Within scalar-relativistic MP2, a single gas-phase pair of neutral Co and Rh atoms (lowest-lying state found, unrestricted orbitals) (remark: unlike r2SCAN's) is found to have a net number of unpaired spins (1.5 Å apart) of 0.00.

a single gas-phase pair of neutral Al and Ge atoms (lowest-lying state found, unrestricted orbitals) was studied in scalar-relativistic r2SCAN, where its net number of unpaired spins (1.8 Å apart) equals 1, its net number of unpaired spins (2 Å apart) equals 3 and its net number of unpaired spins (2.2 Å apart) equals 3.

a single gas-phase pair of neutral Xe and Ir atoms (lowest-lying state found, unrestricted orbitals) was studied in scalar-relativistic ωB97M-V (remark: unlike r2SCAN's), where its net number of unpaired spins (2.6 Å apart) equals 1.

Within scalar-relativistic Hartree-Fock, an isolated pair of neutral Lu and Bi atoms (lowest electronic state found, spin-unrestricted) (remark: unlike r2SCAN's) is found to have a net number of unpaired spins (2.6 Å apart) of 2.

Within scalar-relativistic r2SCAN, a single gas-phase pair of neutral Be and As atoms (lowest-lying state found, unrestricted orbitals) is found to have a net number of unpaired spins (1.4 Å apart) of 1, a net number of unpaired spins (1.5 Å apart) of 1, a net number of unpaired spins (1.6 Å apart) of 1, a net number of unpaired spins (1.8 Å apart) of 1 and a net number of unpaired spins (2 Å apart) of 3.

an isolated pair of neutral Cl and Ga atoms (lowest electronic state found, spin-unrestricted) was studied in scalar-relativistic Hartree-Fock (remark: unlike r2SCAN's), where its net number of unpaired spins (0.25 Å apart) equals 2 and its net number of unpaired spins (0.35 Å apart) equals 2.

an isolated pair of neutral Ca and Cs atoms (lowest electronic state found, spin-unrestricted) was studied in scalar-relativistic LDA (remark: unlike r2SCAN's), where its net number of unpaired spins (0.3 Å apart) equals 3, its net number of unpaired spins (1 Å apart) equals 1 and its net number of unpaired spins (1.4 Å apart) equals 1.

a single gas-phase pair of neutral Xe and Ta atoms (lowest-lying state found, unrestricted orbitals) was studied in scalar-relativistic ωB97M-V (remark: unlike r2SCAN's), where its net number of unpaired spins (0.5 Å apart) equals 3, its net number of unpaired spins (1.8 Å apart) equals 3, its net number of unpaired spins (2 Å apart) equals 3, its net number of unpaired spins (2.2 Å apart) equals 3, its net number of unpaired spins (2.4 Å apart) equals 3 and its net number of unpaired spins (2.6 Å apart) equals 3.

Within scalar-relativistic r2SCAN, a single gas-phase pair of neutral Cu and Sr atoms (lowest-lying state found, unrestricted orbitals) is found to have a net number of unpaired spins (0.25 Å apart) of 1, a net number of unpaired spins (0.3 Å apart) of 1, a net number of unpaired spins (0.35 Å apart) of 1, a net number of unpaired spins (0.4 Å apart) of 1, a net number of unpaired spins (0.45 Å apart) of 1 and a net number of unpaired spins (0.5 Å apart) of 1.

Within scalar-relativistic r2SCAN, a single gas-phase pair of neutral N and Mn atoms (lowest-lying state found, unrestricted orbitals) is found to have a net number of unpaired spins (0.125 Å apart) of 2, a net number of unpaired spins (0.15 Å apart) of 2, a net number of unpaired spins (0.2 Å apart) of 0.00, a net number of unpaired spins (0.25 Å apart) of 0.00, a net number of unpaired spins (0.3 Å apart) of 0.00 and a net number of unpaired spins (0.35 Å apart) of 0.00.

a single gas-phase pair of neutral B and Si atoms (lowest-lying state found, unrestricted orbitals) was studied in scalar-relativistic MP2 (remark: less sure, as one determinant describes the pair poorly; unlike r2SCAN's), where its net number of unpaired spins (1.4 Å apart) equals 3.

a single gas-phase pair of neutral V and Os atoms (lowest-lying state found, unrestricted orbitals) was studied in scalar-relativistic r2SCAN, where its net number of unpaired spins (0.3 Å apart) equals 5, its net number of unpaired spins (0.35 Å apart) equals 5, its net number of unpaired spins (0.4 Å apart) equals 1, its net number of unpaired spins (0.45 Å apart) equals 3, its net number of unpaired spins (0.5 Å apart) equals 3 and its net number of unpaired spins (0.6 Å apart) equals 3.

a single gas-phase pair of neutral Sn and I atoms (lowest-lying state found, unrestricted orbitals) was studied in scalar-relativistic r2SCAN, where its net number of unpaired spins (0.35 Å apart) equals 1, its net number of unpaired spins (0.4 Å apart) equals 1, its net number of unpaired spins (0.45 Å apart) equals 1, its net number of unpaired spins (0.5 Å apart) equals 1, its net number of unpaired spins (0.7 Å apart) equals 5 and its net number of unpaired spins (0.8 Å apart) equals 3.

Within scalar-relativistic Hartree-Fock, a single gas-phase pair of neutral Cs and Ta atoms (lowest-lying state found, unrestricted orbitals) (remark: unlike r2SCAN's) is found to have a net number of unpaired spins (0.45 Å apart) of 2, a net number of unpaired spins (0.6 Å apart) of 2, a net number of unpaired spins (2 Å apart) of 6, a net number of unpaired spins (2.6 Å apart) of 6 and a net number of unpaired spins (2.8 Å apart) of 6.

a single gas-phase pair of neutral K and Re atoms (lowest-lying state found, unrestricted orbitals) was studied in scalar-relativistic ωB97M-V (remark: unlike r2SCAN's), where its net number of unpaired spins (0.9 Å apart) equals 0.00, its net number of unpaired spins (1.5 Å apart) equals 2, its net number of unpaired spins (1.6 Å apart) equals 2 and its net number of unpaired spins (1.8 Å apart) equals 2.

Within scalar-relativistic r2SCAN, a single gas-phase pair of neutral Cu and Pb atoms (lowest-lying state found, unrestricted orbitals) is found to have a net number of unpaired spins (0.9 Å apart) of 1, a net number of unpaired spins (1 Å apart) of 1, a net number of unpaired spins (1.1 Å apart) of 3, a net number of unpaired spins (1.2 Å apart) of 3, a net number of unpaired spins (1.3 Å apart) of 3 and a net number of unpaired spins (1.4 Å apart) of 3.

a single gas-phase pair of neutral V and Sr atoms (lowest-lying state found, unrestricted orbitals) was studied in scalar-relativistic Hartree-Fock (remark: unlike r2SCAN's), where its net number of unpaired spins (0.3 Å apart) equals 5, its net number of unpaired spins (1.2 Å apart) equals 5, its net number of unpaired spins (1.3 Å apart) equals 5, its net number of unpaired spins (1.4 Å apart) equals 5, its net number of unpaired spins (1.5 Å apart) equals 5 and its net number of unpaired spins (2.6 Å apart) equals 3.

a single gas-phase pair of neutral Xe and Pb atoms (lowest-lying state found, unrestricted orbitals) was studied in scalar-relativistic r2SCAN, where its net number of unpaired spins (1 Å apart) equals 2, its net number of unpaired spins (1.1 Å apart) equals 2, its net number of unpaired spins (1.2 Å apart) equals 2, its net number of unpaired spins (1.3 Å apart) equals 2, its net number of unpaired spins (1.4 Å apart) equals 2 and its net number of unpaired spins (1.5 Å apart) equals 2.

Within scalar-relativistic PBE0, a single gas-phase pair of neutral La and Hf atoms (lowest-lying state found, unrestricted orbitals) (remark: unlike r2SCAN's) is found to have a net number of unpaired spins (0.7 Å apart) of 3.

a single gas-phase pair of neutral Ba and Bi atoms (lowest-lying state found, unrestricted orbitals) was studied in scalar-relativistic Hartree-Fock (remark: unlike r2SCAN's), where its net number of unpaired spins (0.7 Å apart) equals 5 and its net number of unpaired spins (0.8 Å apart) equals 5.

Within scalar-relativistic r2SCAN, an isolated pair of neutral Na and P atoms (lowest electronic state found, spin-unrestricted) (remark: spin-contaminated, so the true ground state's may differ) is found to have a net number of unpaired spins (0.35 Å apart) of 0.00, a net number of unpaired spins (0.4 Å apart) of 0.00 and a net number of unpaired spins (0.45 Å apart) of 0.00.

a single gas-phase pair of neutral S and La atoms (lowest-lying state found, unrestricted orbitals) was studied in scalar-relativistic Hartree-Fock (remark: unlike r2SCAN's), where its net number of unpaired spins (1 Å apart) equals 3 and its net number of unpaired spins (1.4 Å apart) equals 3.

Within scalar-relativistic r2SCAN, an isolated pair of neutral He and Hg atoms (lowest electronic state found, spin-unrestricted) is found to have a net number of unpaired spins (1.4 Å apart) of 0.00, a net number of unpaired spins (1.5 Å apart) of 0.00, a net number of unpaired spins (1.6 Å apart) of 0.00, a net number of unpaired spins (1.8 Å apart) of 0.00, a net number of unpaired spins (2 Å apart) of 0.00 and a net number of unpaired spins (2.2 Å apart) of 0.00.

Within scalar-relativistic MP2, a single gas-phase pair of neutral Ni and Pt atoms (lowest-lying state found, unrestricted orbitals) (remark: unlike r2SCAN's) is found to have a net number of unpaired spins (1.1 Å apart) of 0.00, a net number of unpaired spins (1.2 Å apart) of 0.00, a net number of unpaired spins (1.3 Å apart) of 0.00 and a net number of unpaired spins (1.4 Å apart) of 0.00.